Nb2BiS6 [C2/m] / DFT-PBEsol / density of states within about 0.2 eV of the Fermi level 0.226 states/eV per atom
γ′-Co₃Ti / DFT-PBEsol / density of states within about 0.2 eV of the Fermi level 1.317 states/eV per atom / mean Fermi velocity 2.283 10⁵ m/s / spin polarisation near the Fermi level -45.12 % / largest spin moment on one atom 0.988 μB
Al₃Se₄ [No. 166], on the lattice of In3Se4 / DFT-r2SCAN / density of states within about 0.2 eV of the Fermi level 0.180 states/eV per atom
C₂Cr₃Hf₂Ti [No. 156] / DFT-PBEsol / density of states within about 0.2 eV of the Fermi level 1.112 states/eV per atom / spin polarisation near the Fermi level -7.24 % / largest spin moment on one atom 0.564 μB
TaSn2SSe5 [P3m1] / rev-vdW-DF2 / density of states within about 0.2 eV of the Fermi level 0.284 states/eV per atom
FeSi2 [C2/m] / r2SCAN+rVV10 / density of states within about 0.2 eV of the Fermi level 0.300 states/eV per atom / energy relative to the Cmce structure 131.0 meV/atom
Zn3Bi2 [P-3m1] / DFT-PBEsol / density of states within about 0.2 eV of the Fermi level 0.366 states/eV per atom
rock-salt cadmium monoxide, +2% biaxial strain in the (110) plane / DFT-r2SCAN / density of states within about 0.2 eV of the Fermi level 0.044 states/eV per atom / energy relative to the unstrained cell 6.889 meV/atom / mean in-plane stress, positive in tension 4.197 GPa
Pt7Pd [Fm-3m], at 3 GPa / OFR2 / density of states within about 0.2 eV of the Fermi level 1.819 states/eV per atom
HfNbO₆Pb₂ [No. 123] / DFT-r2SCAN (remark: doubtful) / density of states within about 0.2 eV of the Fermi level 0.424 states/eV per atom
KNi2Se2 [I4/mmm] / DFT-HSE06 (remark: doubtful: it relaxed to a cell whose proportions differ from the given one's by over 8%) / density of states within about 0.2 eV of the Fermi level 0.632 states/eV per atom
IrMo₃N [No. 221] / AM05 / density of states within about 0.2 eV of the Fermi level 0.873 states/eV per atom
Fe3CuN [Pm-3m] / DFT-PBEsol / density of states within about 0.2 eV of the Fermi level 1.098 states/eV per atom / spin polarisation near the Fermi level -36.45 % / shear modulus (Hill average) 95.58 GPa / Young's modulus (Hill average) 247.5 GPa / elastic constant C11 345.5 GPa / elastic constant C12 128.9 GPa
AlRe₂V₃ [No. 123], on the lattice of V3Ta2Al / DFT-PBEsol / density of states within about 0.2 eV of the Fermi level 1.038 states/eV per atom / spin polarisation near the Fermi level 13.90 % / largest spin moment on one atom 0.275 μB
YSc2Pd3 [P4/mmm], at 2.5 GPa / DFT-r2SCAN / density of states within about 0.2 eV of the Fermi level 0.599 states/eV per atom
Ba3CoC4 [C2/m] / DFT-r2SCAN / density of states within about 0.2 eV of the Fermi level 0.391 states/eV per atom / shear modulus (Hill average) 15.47 GPa / Young's modulus (Hill average) 41.76 GPa / Poisson's ratio (Hill average) 0.350 / longitudinal speed of sound in a polycrystal 3.608 km/s / transverse speed of sound in a polycrystal 1.732 km/s